DFT results

With PBEsol, we obtain for the neutral Ir vacancy (V_Ir) in Cr₂Ir in Fd3̄m (24-atom cell, Ir-rich) a defect formation enthalpy ΔH_f of 3.9 eV.

With PET-OMat-S (machine-learned potential), we obtain for the neutral Cr vacancy (V_Cr) in CrN₂ in P6̄m2 (36-atom cell, N-rich) a defect formation enthalpy ΔH_f of 3.6 eV.

With AM05, we obtain for the neutral La vacancy (V_La) in LaNiAl₄Ge₂ in R3̄m (32-atom cell, from the pure elements) (remark: doubtful: it includes the strain energy of another functional's geometry) a defect formation enthalpy ΔH_f of 4.1 eV.

With r2SCAN, we obtain for a neutral interstitial O atom (Oᵢ) in ordered InAs₀.₄Sb₀.₆ in Cm (30-atom cell, from the pure elements) a defect formation enthalpy ΔH_f of -1.0 eV.